Calculated properties

A (001)-oriented surface of ZrGeSi (C2/c) (thickness t = 6.8 Å) was studied in PBE, where its average DOS within approximately ±0.2 eV of the Fermi level equals 0.716 states/eV per atom.
Within PBE, Ni₂GeNb (Pmmn) is found to have an average DOS within approximately ±0.2 eV of the Fermi level of 0.931 states/eV per atom.
Within PBEsol, a (100)-oriented surface of CoNiAl₂ (P2₁) (thickness t = 4.6 Å) is found to have an average DOS within approximately ±0.2 eV of the Fermi level of 0.834 states/eV per atom.
Within PBEsol, a (100)-oriented surface of ordered TiGe₀.₅Si₁.₅ (C2) (thickness t = 6.3 Å) is found to have an average DOS within approximately ±0.2 eV of the Fermi level of 0.647 states/eV per atom.
Within PBE, the (11-20) surface of hcp Al (P63/mmc) (15.8 Å film) is found to have an average DOS within approximately ±0.2 eV of the Fermi level of 0.441 states/eV per atom.
WGeSi (I4mm) was studied in RPBE, where its average DOS within approximately ±0.2 eV of the Fermi level equals 0.189 states/eV per atom and its average vF equals 4.728 10⁵ m/s.
Within PBE+D3, L12-ordered Au₃Cu is found to have an average DOS within approximately ±0.2 eV of the Fermi level of 0.317 states/eV per atom.
A (110)-oriented surface of B2 GaCo (Pm3̄m) (thickness t = 8.2 Å) was studied in LDA (VWN), where its average DOS within approximately ±0.2 eV of the Fermi level equals 0.816 states/eV per atom.
Within PBEsol, a (112̄0)-oriented surface of ordered Ta₀.₅Nb₀.₅C (R3̄m) (thickness t = 6.3 Å) is found to have an average DOS within approximately ±0.2 eV of the Fermi level of 0.415 states/eV per atom.
Within LDA, NbBiCl (P3m1) is found to have an average DOS within approximately ±0.2 eV of the Fermi level of 0.581 states/eV per atom and an average vF of 4.163 10⁵ m/s.
A (110)-oriented surface of rock-salt hafnium carbide (Fm3̄m) (thickness t = 6.5 Å) was studied in LDA, where its average DOS within approximately ±0.2 eV of the Fermi level equals 0.266 states/eV per atom.
Within PBEsol, a (110)-oriented surface of PdIn (Pm3̄m) (thickness t = 6.9 Å) is found to have an average DOS within approximately ±0.2 eV of the Fermi level of 0.510 states/eV per atom.
Within PBE, a (100)-oriented surface of MnFe₆ (C2/m) (thickness t = 8.9 Å) is found to have an average DOS within approximately ±0.2 eV of the Fermi level of 1.085 states/eV per atom, a spin polarization near the Fermi level of 9.61 % and a highest spin magnetic moment among all atomic sites of 2.724 Bohr magnetons.
The (001) surface of FeCo2Se4 (C2/m) (5.4 Å film) was studied in PBE, where its average DOS within approximately ±0.2 eV of the Fermi level equals 1.113 states/eV per atom, its spin polarization near the Fermi level equals -18.08 % and its highest spin magnetic moment among all atomic sites equals 1.998 Bohr magnetons.
The (110) surface of Mn3Si (Fm-3m) (8.0 Å film) was studied in r²SCAN, where its average DOS within approximately ±0.2 eV of the Fermi level equals 0.851 states/eV per atom, its spin polarization near the Fermi level equals -7.18 % and its highest spin magnetic moment among all atomic sites equals 3.216 Bohr magnetons.
Within PBE, a (010)-oriented surface of W₂Mo (Cmmm) (thickness t = 19.1 Å) is found to have an average DOS within approximately ±0.2 eV of the Fermi level of 0.857 states/eV per atom.
Within PBEsol, MnFeB₂ (Pmc2₁) is found to have an average DOS within approximately ±0.2 eV of the Fermi level of 0.497 states/eV per atom, a spin polarization near the Fermi level of -59.80 % and a highest spin magnetic moment among all atomic sites of 1.688 Bohr magnetons.
Within PBEsol, a (0001)-oriented surface of dhcp cobalt (thickness t = 4.0 Å) is found to have an average DOS within approximately ±0.2 eV of the Fermi level of 0.765 states/eV per atom, a spin polarization near the Fermi level of -57.85 % and a highest spin magnetic moment among all atomic sites of 1.663 Bohr magnetons.
Hf2TiC3 (P-3m1) was studied in PBEsol, where its average DOS within approximately ±0.2 eV of the Fermi level equals 0.147 states/eV per atom, its modulus of rigidity (Hill average) equals 187.8 GPa, its VRH Young's modulus equals 454.8 GPa, its elastic tensor component C11 equals 506.1 GPa, its elastic tensor component C12 equals 133.4 GPa and its elastic tensor component C13 equals 149.2 GPa.
Within PBE+SOC, a (100)-oriented surface of Nb₂GeSe (Imm2) (thickness t = 5.2 Å) is found to have an average DOS within approximately ±0.2 eV of the Fermi level of 1.100 states/eV per atom.
A (101̄0)-oriented surface of AgAl (P3̄m1) (thickness t = 7.7 Å) was studied in PBE (remark: doubtful), where its average DOS within approximately ±0.2 eV of the Fermi level equals 0.308 states/eV per atom.
Within PBEsol, a (001)-oriented surface of D1a MoNi₄ (thickness t = 3.5 Å) is found to have an average DOS within approximately ±0.2 eV of the Fermi level of 1.336 states/eV per atom.
A (100) slab of Fe₄Co (approximately 11 Å thick, {211} in cubic notation, with manganese replacing the outermost iron) was studied in PBEsol, where its average DOS within approximately ±0.2 eV of the Fermi level equals 0.930 states/eV per atom, its spin polarization near the Fermi level equals 2.27 % and its highest spin magnetic moment among all atomic sites equals 3.146 Bohr magnetons.
A (100)-oriented surface of PtNiAl₂ (Pmn2₁) (thickness t = 8.3 Å) was studied in PBE+rVV10L, where its average DOS within approximately ±0.2 eV of the Fermi level equals 0.453 states/eV per atom.
Within revPBE, Hg2PBr (R3m) is found to have an average DOS within approximately ±0.2 eV of the Fermi level of 0.064 states/eV per atom.
A (111)-oriented surface of α-tantalum (thickness t = 6.7 Å) was studied in LDA, where its average DOS within approximately ±0.2 eV of the Fermi level equals 1.055 states/eV per atom.
Within revPBE, Fe2CoNi (P4/mmm) is found to have an average DOS within approximately ±0.2 eV of the Fermi level of 1.177 states/eV per atom, a spin polarization near the Fermi level of -73.63 % and a highest spin magnetic moment among all atomic sites of 2.863 Bohr magnetons.
Zr₂N (P4₂/mnm) was studied in LDA, where its average DOS within approximately ±0.2 eV of the Fermi level equals 0.531 states/eV per atom.
Within PBEsol, RuCuAl₄ (P4/mmm) is found to have an average DOS within approximately ±0.2 eV of the Fermi level of 0.464 states/eV per atom.
ordered In₀.₅Al₀.₅P₀.₅Sb₀.₅ (R3m) was studied in RPBE, where its average DOS within approximately ±0.2 eV of the Fermi level equals 0.052 states/eV per atom.
Within PBEsol, a (110)-oriented surface of Ta₂NbIr (Fm3̄m) (thickness t = 9.0 Å) is found to have an average DOS within approximately ±0.2 eV of the Fermi level of 0.776 states/eV per atom.
Within r²SCAN, HfMoN₂ (P6̄m2) is found to have an average DOS within approximately ±0.2 eV of the Fermi level of 0.417 states/eV per atom and an average vF of 4.483 10⁵ m/s.